Simulation summary

We ran DFT-PBE on rhombohedral CdMnSe2 in R3m (remark: not the ground state) and found that its magnetic moment is 1.25 μ_B/atom. When orthorhombic RuMnO4 in Cmmm is calculated with DFT (r2SCAN), the magnetic moment is 0.69 μ_B/atom. We ran WC on monoclinic CoAu2Cu in C2/m (+6.75% shear strain between [100] and [010]) and found that its magnetic moment is 0.43 μ_B/atom. We ran DFT-PBEsol on monoclinic RuRhCo2 in Cm (-1% biaxial strain in the (010) plane) and found that its magnetic moment is 0.74 μ_B/atom. When monoclinic ZrVSe2Te2 in Pm (+4.5% shear strain between [010] and [001]) is calculated with DFT (LDA), the magnetic moment is 0.21 μ_B/atom. When tetragonal FeCoB2 in I-4m2 (-0.75% biaxial strain in the (001) plane) is calculated with DFT-PBE, the magnetic moment is 0.41 μ_B/atom. When cubic MoFe2Al in Fm-3m is calculated with DFT (r2SCAN) (remark: not the ground state; doubtful: the cell isn't fully relaxed), the magnetic moment is 0.65 μ_B/atom. When Mn2FeNi3 in Pmmm (-3% uniaxial strain along [100]) is calculated with DFT (r2SCAN), the magnetic moment is 1.84 μ_B/atom. We ran PBE+U on K6MnO4 in P63mc and found that its magnetic moment is 0.00 μ_B/atom. We ran DFT (r2SCAN) on monoclinic CaLaCr3O7 in P21 and found that its magnetic moment is 0.25 μ_B/atom. When orthorhombic NaFe2AgF7 in Imma is calculated with DFT (r2SCAN), the magnetic moment is 0.82 μ_B/atom. When orthorhombic HfMnGa2 in Cmmm (on the lattice of TiMnGa2) is calculated with DFT-PBEsol, the magnetic moment is 0.51 μ_B/atom. We ran DFT (r2SCAN) on orthorhombic gadolinium scandate (GdScO3) in Pnma (-0.8% uniaxial strain along [010]) and found that its magnetic moment is 1.40 μ_B/atom. When SnReS3Se in P3m1 is calculated with rVV10, the magnetic moment is 0.15 μ_B/atom. We ran PW91 on Co3NiCu3Zn in P-6m2 (at 2 GPa) and found that its magnetic moment is 0.61 μ_B/atom. When cubic ScNiBi in F-43m (on the lattice of ScNiSb) is calculated with WC, the magnetic moment is 0.00 μ_B/atom. We ran DFT-PBEsol on orthorhombic FePtNi2 in Pmmm (+1.6% biaxial strain in the (001) plane, other dimensions held) and found that its magnetic moment is 1.09 μ_B/atom. We ran DFT (r2SCAN) on VSnS4 in Cmmm and found that its magnetic moment is 0.18 μ_B/atom. When orthorhombic Cs3CuNiO4 in Cmcm is calculated with PBE+U, the magnetic moment is 0.00 μ_B/atom. We ran DFT-PBE on orthorhombic Zr3Fe3SnSi5 in Immm and found that its magnetic moment is 0.00 μ_B/atom. When hexagonal NaRu3Si2 in P6/mmm is calculated with DFT-PBE, the magnetic moment is 0.26 μ_B/atom. When GdVO4 in I41/amd (+1% biaxial strain in the (110) plane) is calculated with DFT-PBE, the magnetic moment is 1.17 μ_B/atom. When CsLiCoF4 in P4/mmm (at 1.5 GPa) is calculated with r²SCAN+rVV10, the magnetic moment is 0.00 μ_B/atom. We ran DFT (r2SCAN) on tetragonal MnPt5Ni6 in P4/mmm (+1% biaxial strain in the (001) plane) and found that its magnetic moment is 0.91 μ_B/atom. In experiments on Co2B (I4/mcm), the saturation moment per atom is 0.507 μB (printed per 3d atom). We ran DFT-PBEsol on Co2B in I4/mcm and found that its magnetic moment is 0.55 μ_B/atom. We ran DFT-PBEsol on orthorhombic CoNiF4 in Cmmm (+3.6% shear strain between [001] and [010]) and found that its magnetic moment is 0.17 μ_B/atom. In experiments on LaCo5 (P6/mmm) at ambient pressure, the saturation moment per atom is 1.21 μB. We ran DFT-PBE on CaCu5-type LaCo5 in P6/mmm (at 12 GPa) and found that its magnetic moment is 1.12 μ_B/atom. We ran DFT-PBE on tetragonal ordered MnSe0.5Te0.5 in P-4m2 (on the lattice of Cd2SeTe) and found that its magnetic moment is 2.50 μ_B/atom. When trigonal MgMn5S3Se3 in P3m1 (+1.5% biaxial strain in the (10-10) plane) is calculated with DFT-PBE, the magnetic moment is 2.08 μ_B/atom. We ran DFT (r2SCAN) on lepidocrocite (HFeO2) in Cmcm (remark: not the ground state) and found that its magnetic moment is 1.25 μ_B/atom. When hexagonal Co2AgAu in P-6m2 (+2.25% uniaxial strain along [1-100]) is calculated with DFT (r2SCAN), the magnetic moment is 0.94 μ_B/atom. We ran DFT-PBE on orthorhombic NbV3O8 in Cmmm (+6.75% shear strain between [001] and [100]) and found that its magnetic moment is 0.33 μ_B/atom.